NbOI2-type NbOBr2 monolayer, at -2% strain along the halogen-bridged axis with the other axis held, relaxed from a polar start
functional: DFT-PBEsol
remark: not checked against measurements
2D stress along the metal-oxygen chain axis (positive if tensile): -0.08 N/m
2D stress along the halogen-bridged axis (positive if tensile): -1.38 N/m

monolayer NbOI2 in the NbOI2-type structure, relaxed from an initially polar configuration at a biaxial strain of +2%
functional: DFT-r2SCAN
remark: not checked against measurements
2D stress along the metal-oxygen chain axis (positive if tensile): 1.51 N/m
2D stress along the halogen-bridged axis (positive if tensile): 1.40 N/m